N-vacancy defect near the interface between Si3N4 and Si(001), 3.7 Å into the amorphous Si3N4 from interface 1, total charge +1, reaction: the N vacancy + H2 → 2 H on its cations by r2SCAN meta-GGA (remark: one path at one site in one model; not checked against measurements) -> energy difference between final and initial states, E_f − Ei -0.80 eV